First-principles data

Q: What does ωB97M-V//PBE0-D3(BJ) give for the gas-phase reaction In(OAc) → In + OAc (remark: not checked against measurements; spin-orbit coupling is treated only roughly)?
A: The BDE_298 is 428.5 kJ mol⁻¹, the reaction Gibbs free energy at 298 K and 1 bar is 392 kJ mol⁻¹, the reaction Gibbs free energy at 500 K and 1 bar is 367 kJ mol⁻¹ and the reaction Gibbs free energy at 700 K and 1 bar is 341 kJ mol⁻¹.

Q: What does PBE0-D3(BJ) give for the gas-phase reaction BiEt2 → BiEt + Et (remark: not checked against measurements)?
A: The BDE_298 is 150.8 kJ mol⁻¹ and the ΔS_rxn at 298 K and 1 bar is 182 J/(mol K).